Simulation summary

compound  space group  method  average volume per atom [Å3/atom]
SrLaIn2 intermetallic  Pmmm  r2SCAN  32
Ba2GaTeS5  Cmc21  r2SCAN+rVV10  26
Sr2CmMoO6  P21/c  r2SCAN+U  14
SrRhBi3 intermetallic  Pmn21  r2SCAN+rVV10  29